{"compound": "HfZrO4", "space_group": "Pc, no. 7", "system": "rhodium incorporated on the hafnium sublattice (RhHf), total spin moment of 1 μB in the -2 charge state and 0 μB in the -3 charge state, with a metastable structure in the -2 charge state", "method": "HISS", "remark": "the host also self-traps holes; such values missed their lab check", "vertical optical emission energy, defect to valence band, charge -3 before capture [eV]": 3.25, "optical ionization energy (vertical) for hole detrapping from charge -2 [eV]": 5.68}
{"compound": "monoclinic ZrO2", "system": "niobium incorporated on the zirconium sublattice (NbZr), total magnetic moment 1 μB for q = 0 and 2 μB for q = -1", "method": "DD-r2SCAN", "remark": "the host also self-traps holes; such values missed their lab check", "vertical optical emission energy, defect to valence band, charge -1 before capture [eV]": 3.83, "optical ionization energy (vertical) for hole detrapping from charge 0 [eV]": 5.66}